DFT results

- polar orthorhombic HfO2 in Pca21, no. 29, magnesium–lanthanum defect pair (Mg_Hf–La_Hf): HSE binding energy (positive if they attract) (Fermi level at mid-gap) -0.20 eV, binding energy (positive if they attract) (Fermi level at the conduction band's bottom) -0.20 eV
- monoclinic ZrO2, fluorine–silicon defect pair (F_i–Si_Zr): r²SCAN (remark: Si_Zr–F_i(+1) can rearrange into a lower defect; Si_Zr–F_i can rearrange into a lower defect; the host may rearrange around Si_Zr–F_i(+1); the host may rearrange around F_i(0); F_i can rearrange into a lower defect) binding energy (positive if they attract) (Si_Zr(+1) + F_i(0) → Si_Zr–F_i(+1)) 0.29 eV